| compound | symmetry | system | experimental value | functional | result |
|---|---|---|---|---|---|
| Mg₂BN₂I | C2/c | - | - | B3LYP | calculated lowest direct bandgap 5.008 eV; polycrystalline shear modulus in the Voigt-Reuss-Hill approximation 36.82 GPa; aggregate Young's modulus Y (VRH) 93.46 GPa; VRH Poisson's ratio 0.269; aggregate compressional wave velocity V_P 5.761 km/s; polycrystalline transverse sound velocity 3.238 km/s |
| YAgSe₂ | P3̄m1 | - | - | HSE06 | calculated E_gap 1.97 eV |
| pentacopper silicide (Cu₅Si) | R32 | - | - | PET-OMat-S (machine-learned potential) | enthalpy of formation -0.05 eV/atom |
| RbBeP | P6̄m2 | - | - | PBEsol | cell volume per atom 21.8 Å³/atom |
| ordered Ba₀.₂₅Ca₀.₇₅Se | Cmmm | - | - | r2SCAN | lowest zone-center optical phonon frequency (negative if imaginary) 70.78 1/cm; average high-frequency dielectric constant 5.058; n_∞ (orientational average) 2.249 |
| CdPt₅P | P4/mmm | - | - | HSE06 | DOS near E_F (about ±0.2 eV) 0.305 states/eV per atom |
| YSc₂InN₄ | I4/mmm | - | - | AK13 | harmonic average of the effective mass of holes over crystal directions 0.605 m_e |
| aluminum nitride (AlN) | - | under +1.5% shear between [11̄00] and [112̄0] | unstrained AlN (P63mc): refractive index = 2.15 (at 413.3 nm) | HSE06+BSE | n_BSE(589 nm) 2.211 |